Calculated properties

[HSE06] Mn3Co4Ga in I4/mmm, (100) surface, 9.9 Å film: calculated electronic band gap = 0.00 eV
[HSE06] ScAsTe in Pnma, (010) surface, 9.7 Å film: calculated electronic band gap = 0.00 eV
[N12-SX] ThTlTe2Br in P21/m, (010) surface, 8.9 Å film: calculated electronic band gap = 2.28 eV
[r²SCAN] In₂HfCl₂Br₄(001) in C2/m, #12, film thickness 17.9 Å: calculated electronic band gap = 2.99 eV